Q: What does r²SCAN give for monoclinic La2LiNbO6 in #14?
A: The ΔE_f is -3.32 eV atom⁻¹.

Task: estimate the r²SCAN result for a tetragonal Ge2La2RhRu(001) slab in #115.
Answer: workfunction 2.10 eV

Task: estimate the HSE result for orthorhombic CsI3Li2 in #63.
Answer: calculated minimum vertical gap between the valence and conduction bands 5.10 eV and calculated E_gap with SO coupling 4.76 eV

Q: What does r²SCAN give for hexagonal BiHf3N2 in #194?
A: The theoretical density is 13.77 g/cc, the energy above the convex hull of competing phases is 204 meV/atom, the atomization energy per atom is 6.32 eV atom⁻¹ and the DOS(E_F) is 0.28 per eV per atom.

Q: What does r²SCAN give for Sc5Zr2B13 in Pm?
A: The net spin moment is 0.00 μ_B/atom.

Task: estimate the r²SCAN result for rhombohedral C26PmTa25 in #148 (remark: 4f moments left out).
Answer: net spin moment 0.00 μ_B/atom

Q: What does the study of a defect (r2SCAN, against HSE06's band edges) give for a P atom occupying a S lattice site in orthorhombic S4SiZn2 in #62?
A: The defect formation enthalpy at mid-gap E_F under the growth conditions most favourable to the defect is 0.95 eV.

Q: What does r²SCAN give for a monoclinic ordered Ba1.5Sr0.5Si(100) slab in #11 (remark: on (100), with the saddle 0.08 eV below the gas)?
A: The E_a(NH3(g) dissociative adsorption, r2SCAN) is 0.00 eV.